formula	space group	case	measured	functional	result
ordered Sn₀.₅Ge₀.₂₅Si₀.₂₅O₂	Cmmm	uniaxial strain ∥ [001]: -1.2%	-	PBEsol	a 6.396 angstrom; cell parameter along the b axis 6.508 angstrom; lattice parameter c 5.950 angstrom; ρ 6.250 g/cm3; average nearest-neighbor distance 1.863 angstrom; minimum first-shell coordination distance d_min of Ge 1.864 angstrom
bixbyite In2O3	Ia-3	-	a = 10.11 Å (cubic), density = 7.18 g/cm³ (bcc)	PBE	a 10.27 angstrom; ρ 6.809 g/cm3; average nearest-neighbor distance 2.165 angstrom; shortest In nearest-neighbor distance 2.160 angstrom
In₆TeSSe₄	Cm	(001) in-plane biaxial strain of -3.6%	-	PBE+D3(BJ)	a 11.45 angstrom; cell parameter along the b axis 4.004 angstrom; lattice parameter c 14.85 angstrom; ρ 6.058 g/cm3; average nearest-neighbor distance 2.664 angstrom; minimum first-shell coordination distance d_min of S 2.574 angstrom
SmNi₂As₂	P4/nmm	-	-	PBE	a 4.183 angstrom; lattice parameter c 9.437 angstrom
ordered NiGe₀.₁₂₅Si₀.₈₇₅	Pm	(100) in-plane biaxial strain of -1%	-	PBEsol	a 5.622 angstrom; cell parameter along the b axis 3.296 angstrom; lattice parameter c 10.24 angstrom; ρ 6.464 g/cm3; average nearest-neighbor distance 2.266 angstrom; minimum first-shell coordination distance d_min of Ge 2.315 angstrom
LiCuInS₃	Imm2	at 3 gigapascals	-	PBE	a 3.500 angstrom; cell parameter along the b axis 4.456 angstrom; lattice parameter c 14.06 angstrom; ρ 4.261 g/cm3; average nearest-neighbor distance 2.371 angstrom; minimum first-shell coordination distance d_min of Cu 2.237 angstrom
NdNiGa	Pnma	-	-	PBE	a 7.261 angstrom; cell parameter along the b axis 4.520 angstrom; lattice parameter c 7.048 angstrom
Bi₂Sr₂MgCu₂O₈	I4/mmm	at 3 gigapascals	-	PBE+D3(BJ)	a 3.671 angstrom; lattice parameter c 29.88 angstrom; ρ 7.197 g/cm3; average nearest-neighbor distance 2.133 angstrom; minimum first-shell coordination distance d_min of Cu 1.836 angstrom; longest Cu–X distance (X = first-shell neighbor) 1.836 angstrom
ordered Mg₀.₅Zn₀.₅O	C2/m	at 5 gigapascals	-	r2SCAN	a 9.856 angstrom; cell parameter along the b axis 2.972 angstrom; lattice parameter c 5.137 angstrom; ρ 5.455 g/cm3; average nearest-neighbor distance 2.090 angstrom; minimum first-shell coordination distance d_min of Zn 2.107 angstrom
Ti₈CN₇	Cmmm	(001) in-plane biaxial strain of +1%	-	r2SCAN	a 6.070 angstrom; cell parameter along the b axis 12.15 angstrom; lattice parameter c 4.232 angstrom; ρ 5.247 g/cm3; average nearest-neighbor distance 2.116 angstrom; minimum first-shell coordination distance d_min of Ti 2.116 angstrom
TaMoSeTe3	-	sheet, +2% uniaxial strain in its plane, at right angles to a shortest lattice vector	-	r2SCAN	a 3.569 angstrom; cell parameter along the b axis 6.321 angstrom; average nearest-neighbor distance 2.666 angstrom; thickness d from the bottommost to the topmost atom 3.672 angstrom; minimum first-shell coordination distance d_min of Ta 2.549 angstrom; longest Ta–X distance (X = first-shell neighbor) 2.796 angstrom
SiGe	P-6m2	at 2 GPa	-	PBE	a 3.918 angstrom; lattice parameter c 12.95 angstrom; ρ 3.884 g/cm3; average nearest-neighbor distance 2.402 angstrom; minimum first-shell coordination distance d_min of Si 2.375 angstrom; longest Si–X distance (X = first-shell neighbor) 2.421 angstrom